Simulation summary

compound & space group & case & functional & remark & principal ¹⁷⁷Hf hyperfine value (smallest in size) [MHz] & principal ¹⁷⁷Hf hyperfine value (middle in size) [MHz] & principal ¹⁷⁷Hf hyperfine value (largest in size) [MHz] \\
\hline
monoclinic HfO2 & P21/c & In on Hf's site next to S on O's site, charge 0, spin 1/2, on the O site with 3 Hf at a mean 2.08 Å, about C1 symmetry, nucleus: Hf with 6 O at 2.04 to 2.22 Å and 1 S at 2.84 Å, 2.84 Å from the atom with the most spin & HSE06 & this charge is never the stable one; the isotropic part lacks core polarization & 5.76 & 6.02 & 16.9 \\